First-principles data

## cubic AgCl$_6$Cs$_2$Eu [No. 225]
r2SCAN+rVV10 results
heat of formation: -2.09 eV atom⁻¹

## tetragonal Ag$_2$CaY$_2$ [No. 127]
DFT (r2SCAN) results
Ca 3d partial density of states at the Fermi level per eV per Ca atom: 0.56
Y 4d partial density of states at the Fermi level per eV per Y atom: 1.66
Ag 4d partial density of states at the Fermi level per eV per Ag atom: 0.044

## tetragonal Co$_2$FeIr [No. 123]
DFT (r2SCAN) results
magnitude of m$_s$(Fe) with SOC: 3.16 Bohr magnetons
magnitude of m$_s$(Co) with SOC: 2.10 Bohr magnetons
magnitude of m$_s$(Ir) with SOC: 0.80 Bohr magnetons
total spin mag. moment incl. SO coupling: 7.89 μB per formula unit

## Y6Ge3TeSe2 [C2/m]
r2SCAN+rVV10 results
mean energy of the filled tellurium 5s states measured from the Fermi level: -11.99 eV
electron occupation of the 5p subshell per tellurium atom: 4.5
mean energy of the filled tellurium 5p states measured from the Fermi level: -3.63 eV
electron occupation of the 4p subshell per selenium atom: 4.7
mean energy of the filled selenium 4p states measured from the Fermi level: -3.93 eV

## C₁₂H₁₃CdNO₆S₂ [P2₁]
r2SCAN+rVV10 results
average electron effective mass: 7.10 m_0

## monoclinic CsK$_2$Np$_3$S$_8$ [No. 7]
hybrid DFT (HSE06) results
computed min. direct gap: 1.43 eV

## triclinic C$_{18}$H$_{22}$N$_4$O$_8$ [No. 2]
r2SCAN+rVV10 results
G: 8.0 GPa
elastic modulus (E): 20.8 GPa
transverse contraction ratio: 0.30
D$_{calc}$: 1.54 g/cm3
bulk modulus: 13.9 GPa
A^U: 4.8

## hexagonal PdSe [No. 194]
DFT (r2SCAN) results
product of resistivity and electron mean free path along the least favourable axis: 18.2 ×10⁻¹⁶ Ω m²

## trigonal C$_2$In$_2$NbTa$_3$ [No. 156]
DFT (r2SCAN) results
total DOS at the Fermi energy calculated with SOC: 0.43 per eV per atom

## Au2SbS2 [C2/m]
r2SCAN+rVV10 results
heat of formation: -0.14 eV atom⁻¹

## tetragonal NiRh$_2$Sn [No. 139]
DFT (r2SCAN) results
magnetic moment at the Rh site: 0.32 Bohr magnetons
magnetic moment at the Ni site: 0.97 Bohr magnetons

## hexagonal LaP$_4$Rh$_6$ [No. 187]
DFT (r2SCAN) results
ε$_2$ at 3 eV excluding the intraband (Drude) term: 15
ε$_2$ at 5 eV excluding the intraband (Drude) term: 11